* monoclinic Li<sub>4</sub>(O<sub>2</sub>)<sub>3</sub> (space group Cc): r2SCAN meta-GGA (remark: elastically unstable) density 2.22 g/cm³